DFT results

[HSE06-D3(BJ) on r²SCAN+rVV10 geometries] bilayer of GaSe-type GaInSe2 (Se-Ga-In-Se from the bottom) on ZrSe2 in AbC CbbC stacking, sites lettered from the bottom, anions in capitals, strained to a common lattice (remark: not checked against measurements; sensitive to the layer spacing, which this method didn't relax): energy relative to AbC AccA stacking = 122.91 meV per unit cell
[DFT (LDA)] bilayer of GaSe-type Ga2SeTe (Te-Ga-Ga-Se from the bottom) on SnSe2 in AbC CbbC stacking, sites lettered from the bottom, anions in capitals, strained to a common lattice (remark: not checked against measurements; rough, as the gap is nearly or fully closed): energy relative to AbC AccA stacking = 95.74 meV per unit cell, interlayer distance between facing atomic planes = 3.888 Å, Δφ (electrostatic potential in vacuum, above minus below) = 224.7 mV
[r²SCAN+rVV10] antiparallel AbC BaaB stacking of a GaSe-prototype InS layer on a ZrSe2 layer, sites lettered from the bottom, anions in capitals, strained to a common lattice (remark: not checked against measurements): energy relative to AbC AccA stacking = 12.49 meV per unit cell, interlayer distance between facing atomic planes = 3.131 Å, Δφ (electrostatic potential in vacuum, above minus below) = -54.2 mV, ω_shear (rigid layers) = 12.5 cm^-1, wavenumber of the rigid-layer breathing mode = 27.8 cm^-1, interlayer charge transfer (electrons moved from the lower to the upper layer) = 1.57 ×10¹² cm⁻²
[r²SCAN+rVV10] bilayer of GaSe-type GaInS2 (S-In-Ga-S from the bottom) on HfSe2 with its upper layer shifted 7/12 of the cell's long diagonal from AbC CbbC stacking, sites lettered from the bottom, anions in capitals, strained to a common lattice, AbC AccA is at 1/3 (remark: not checked against measurements): energy relative to AbC AccA stacking = 17.47 meV per unit cell, interlayer distance between facing atomic planes = 3.212 Å, Δφ (electrostatic potential in vacuum, above minus below) = 342.7 mV